First-principles data

Ru adatom on O/Ru(0001) at a precoverage of 11.8 O per nm², 1.02 nm² cell by rev-vdW-DF2 → adsorbate net charge from Bader charge analysis 0.77 e, adsorption-induced work function change -0.52 eV, highest-frequency harmonic mode of the adsorbate 264 cm^-1
RuO4 adsorbed on α-cristobalite SiO2(101) with 2.4 OSiMe3 and 2.4 OH per nm², coverage 0.61 per nm², intact by r2SCAN+rVV10 (remark: one of several forms of this termination; at best metastable, as a reacted form is lower in r2SCAN+rVV10) → Q_Bader(adsorbate), net -0.06 e, VL shift upon adsorption 0.08 eV
C2H4 adsorbed on β-Si3N4(0001) with 6.0 OH and 6.0 NH per nm², coverage 0.67 per nm², intact by r2SCAN+rVV10 (remark: the surface is metastable, as it has a lower form) → Q_Bader(adsorbate), net 0.02 e, VL shift upon adsorption -0.10 eV
adsorbed PF2 on β-phase Mo2N(001) with a mixed Mo–N termination by rev-vdW-DF2 (remark: some starts fell apart, so it may be short-lived) → adsorbate net charge from Bader charge analysis -0.62 e, work function change upon adsorption at one adsorbate per 1.08 nm² 0.48 eV, highest-frequency harmonic mode of the adsorbate 738 cm^-1